Computed values

Crystal & Space group & Case & Method & Smallest-magnitude principal component of the carbon-13 HFC tensor [MHz] & Intermediate-magnitude principal value of the ¹³C hyperfine tensor [MHz] & Largest-magnitude principal component of the carbon-13 HFC tensor [MHz] & Core spin-polarisation contribution to the ¹³C Fermi contact term [MHz] \\
\hline
cubic diamond (C) & - & magnesium–beryllium complex (Mg_C–Be_C), charge -1, spin 1/2, about Cs symmetry, nucleus: C with 3 C at 1.49 to 1.51 Å and 1 Mg at 1.94 Å, 2.83 Å from the atom with the most spin, mean of 2 alike & HSE06 & 19.1 & 19.5 & 55.4 & -13.2 \\
4H-SiC & P63mc & B on C's site next to P on Si's site, 4H polytype, charge +1, spin 1/2, on the quasi-cubic site of C and the quasi-cubic site of Si, about C1 symmetry, nucleus: C with 4 Si at 1.87 to 1.89 Å, 3.14 Å from the atom with the most spin & HSE06 & -0.45 & -0.87 & 8.24 & -3.15 \\